DFT results

When Cs4KLiFe2F12 (R-3m) is calculated with r²SCAN+U, the Néel temperature T_N is 0.46 K, the magnetic transition temperature (MFA) is 0.82 K, the paramagnetic Curie–Weiss temperature is -1.1 K and the energy span of the magnon dispersion is 0.098 meV. When BaPb₅Br₁₂ (C2/m, no. 12) is calculated with r²SCAN+rVV10, the per-atom electron population of the occupied Ba(5p) states is 6.0, the normalized first moment of the occupied Ba 5p projected density of states about the VBM is -11.56 eV, the per-atom electron population of the occupied Pb(6s) states is 2.0, the normalized first moment of the occupied Pb 6s projected density of states about the VBM is -6.41 eV, the per-atom electron population of the occupied Pb(6p) states is 1.4 and the per-atom electron population of the occupied Br(4p) states is 5.4. We ran r²SCAN + SOC on Ga₂Ge₂O₇ (P2₁/c, no. 14) and found that its r2SCAN band gap with spin-orbit coupling is 3.36 eV. We ran r²SCAN + SOC on Cs₃PaSe₈ (I4̄2m, no. 121) and found that its VB spin splitting is 0.00 meV, its spin-splitting energy ΔE (CB) is 17 meV and its spin-splitting parameter α of the conduction band is 0.09 eV Å. When C₁₀H₁₀CoF₆O₅ (P1̄, no. 2) is calculated with r²SCAN+rVV10, the E above hull is 258 meV/atom, the E_coh per atom is 4.74 eV atom⁻¹ and the volumetric mass density is 1.97 g/cm3. We ran r2SCAN on Ru₃GaAl₂ (Cmmm, no. 65) and found that its bulk elastic modulus is 224 GPa. When Ta4V3 (P6/mmm) is calculated with r2SCAN, the bulk elastic modulus is 204 GPa. When CaNiPt (Imma, no. 74) is calculated with r2SCAN, the density of states at the Fermi level is 0.88 per eV per atom. We ran r2SCAN on Sc3Rh2PtGa3 (P-62m) and found that its interband imaginary permittivity ε″ at 0.5 eV is 70, its interband imaginary permittivity ε″ at 0.75 eV is 55, its interband imaginary permittivity ε″ at 1 eV is 45, its interband imaginary permittivity ε″ at 1.25 eV is 26, its interband imaginary permittivity ε″ at 1.5 eV is 19 and its interband imaginary permittivity ε″ at 2 eV is 15. When LaRh₂Zn₄ (P4₂/mnm, no. 136) is calculated with r2SCAN, the volume is 17.0 Å3/atom. We ran r²SCAN+U on Mn(HSO₄)₂ (P2₁/c, no. 14) and found that its mean Mn spin magnetic moment including the spin polarization it induces is 5 Bohr magnetons. When ScAuIn (P-62m) is calculated with r2SCAN, the shear elastic modulus is 55.0 GPa, the modulus of elasticity in tension is 140 GPa, the Poisson ratio is 0.28, the volumetric mass density is 9.68 g/cm3, the bulk modulus under hydrostatic loading is 103 GPa and the universal anisotropy is 0.39. We ran r²SCAN+U on Sr₂CrUO₆ (P2₁/c, no. 14) and found that its density of states effective mass for electrons is 7.5 m₀, its conduction band effective density of states N_c at 300 K is 5.2e+20 per cm³, its energy difference from the first conduction band to the next with the same spin is 0.11 eV, its m_h* (DOS) is 33 m₀, its N_v at 300 K is 4.7e+21 per cm³ and its spacing between the uppermost valence band and the next one of like spin is 0.21 eV. We ran r²SCAN shifted to the HSE06 gap on GaNbF6 (P312) and found that its photon energy hν at the 1 per micron onset of direct absorption is 4.44 eV, its calculated absorption threshold measured from the band-gap energy is 0.16 eV, its photon energy hν at the 10 per micron onset of direct absorption is 4.51 eV, its α_direct at λ = 589 nm is 0.00 per μm and its ideal solar cell efficiency for a 0.5 μm thick absorber with direct absorption only is 0.0 %. When ScAuAl₄Ge₂ (R3̄m, no. 166) is calculated with r2SCAN, the CIE 1976 lightness is 78, the a* (CIELAB colour) is -3, the CIE b* is 3 and the chroma (C*_ab) is 4. When ZrRuRhPt (Pmmm) is calculated with r2SCAN, the ratio of absorption cross-section to particle volume for a small sphere suspended in water at wavelengths of 400 to 700 nm is 10 μm²/μm³ and the ratio of absorption cross-section to particle volume for a small sphere suspended in water at wavelengths of 700 to 1350 nm is 3.8 μm²/μm³. We ran r2SCAN on Sc4MgRh3 (P4/mmm) and found that its width of the energy range where the principal components of Re ε differ in sign is 0.00 eV and its mean interband ε″ (800–2500 nm) is 32. We ran r²SCAN+U on SrAcCoO₄ (Ama2, no. 40) and found that its density of states at the Fermi level with spin-orbit coupling is 0.11 per eV per atom. We ran r²SCAN+U on SrMnTeO6 (P312) and found that its spacing between the uppermost valence band and the next one of like spin is 0.01 eV. We ran r2SCAN on RbInBr₂ (P4/mmm, no. 123) and found that its r²SCAN bandgap excluding SOC is 1.94 eV. We ran r²SCAN+rVV10 on CuAlSe2 (P42/m) and found that its mean atoms-in-molecules (AIM) basin volume for Cu is 19.6 Å3, its mean atoms-in-molecules (AIM) basin volume for Al is 6.1 Å3 and its mean atoms-in-molecules (AIM) basin volume for Se is 37.1 Å3. We ran r²SCAN+U on MoSbO₅ (P2₁/c, no. 14) and found that its maximum spin moment within an atomic sphere is 0.50 Bohr magnetons and its total energy of the lowest non-AM ordering minus that of the lowest AM ordering is -4.1 meV per magnetic atom. When CsSrVF₆ (Imma, no. 74) is calculated with r²SCAN+U shifted to the HSE06 gap, the index of refraction for a-polarized light (589 nm) is 1.46, the refractive index n_b at 589 nm is 1.50 and the n (E ∥ c, λ = 589 nm) is 1.50. When ordered AuIn₀.₅Ga₁.₅ (P4̄m2, no. 115) is calculated with r2SCAN, the Au 5d PDOS at E_F (states/eV/Au atom) is 0.072, the In 5s PDOS at E_F (states/eV/In atom) is 0.067, the In 5p PDOS at E_F (states/eV/In atom) is 0.27, the Ga 4s PDOS at E_F (states/eV/Ga atom) is 0.081 and the Ga 4p PDOS at E_F (states/eV/Ga atom) is 0.30. When Li5Pt2Si (P-4m2) is calculated with r2SCAN, the mean Bader effective charge Q_B of Li is 0.84 e, the mean Bader effective charge Q_B of Pt is -2.34 e and the mean Bader effective charge Q_B of Si is 0.47 e. We ran r2SCAN on YNi₂Al₅ (Immm, no. 71) and found that its CIE 1976 lightness is 81, its a* (CIELAB colour) is -3, its CIE b* is 0.00 and its chroma (C*_ab) is 3. We ran r2SCAN on Sc₅ZrN₄ (C2/m, no. 12) and found that its interband imaginary permittivity ε″ at 0.5 eV is 43, its interband imaginary permittivity ε″ at 0.75 eV is 32, its interband imaginary permittivity ε″ at 1 eV is 23, its interband imaginary permittivity ε″ at 1.25 eV is 17, its interband imaginary permittivity ε″ at 1.5 eV is 15 and its interband imaginary permittivity ε″ at 2 eV is 10. When Cu₂Ge (Pnma, no. 62) is calculated with r2SCAN, the interband imaginary permittivity ε″ at 0.5 eV is 94, the interband imaginary permittivity ε″ at 0.75 eV is 76, the interband imaginary permittivity ε″ at 1 eV is 58, the interband imaginary permittivity ε″ at 1.25 eV is 36, the interband imaginary permittivity ε″ at 1.5 eV is 27 and the interband imaginary permittivity ε″ at 2 eV is 13. We ran r²SCAN+rVV10 on C₂H₇N₃S (P2₁/c, no. 14) and found that its density of states effective mass for electrons is 4.4 m₀, its conduction band effective density of states N_c at 300 K is 2.3e+20 per cm³, its ΔE to next CB is 0.04 eV, its hole effective mass is 5.3 m₀, its m_h* (DOS) is 6.6 m₀ and its N_v at 300 K is 4.2e+20 per cm³. When C12H14N2O10U (P-1) is calculated with r²SCAN+rVV10, the per-atom electron population of the occupied U(5f) states is 2.6, the normalized first moment of the occupied U 5f projected density of states about the VBM is -1.80 eV, the per-atom electron population of the occupied C(2p) states is 2.6, the normalized first moment of the occupied C 2p projected density of states about the VBM is -4.52 eV, the per-atom electron population of the occupied O(2p) states is 4.7 and the normalized first moment of the occupied O 2p projected density of states about the VBM is -3.02 eV. When V₃Ru (Immm, no. 71) is calculated with r2SCAN, the E_f is -0.34 eV atom⁻¹. We ran r2SCAN on LaNi₉In₂ (P4/mbm, no. 127) and found that its mean Bader effective charge Q_B of La is 1.47 e, its mean Bader effective charge Q_B of Ni is -0.25 e and its mean Bader effective charge Q_B of In is 0.40 e.